DFT results

r2SCAN predicts that silica (SiO2) (space group P3121, #152) (α-quartz phase, tensile loading in the [2-1-10] direction, remaining stresses relaxed to zero) (remark: past the peak, where the crystal may have given way; past the first instability in r2SCAN) has a separation of the silicon–oxygen neighbours most extended by the load at 36.9% applied tensile strain of 2.166 Å.